First-principles data

Task: estimate the DFT-PBEsol result for Cd6NiPtAu4 in I4/mmm.
Answer: calculated E<sub>gap</sub> 0.00 eV

Q: What does DFT-HSE06 give for Co<sub>2</sub>Pt<sub>2</sub>NiAl(010) surface in C2/m, no. 12 (7.4 Å thick)?
A: The work function Φ is 4.62 eV.

Q: What does HSE06+D3(BJ) give for BiSbSe3 in Pmn21?
A: The calculated direct band gap is 1.389 eV and the direction-averaged hole mass m<sub>h</sub> (harmonic mean) is 0.793 m₀.

Q: What does PET-OMat-S (machine-learned potential) give for Ag<sub>2</sub>SnTiS<sub>4</sub> in Pmn2<sub>1</sub>, no. 31?
A: The cell volume per atom is 24.8 A^3/atom.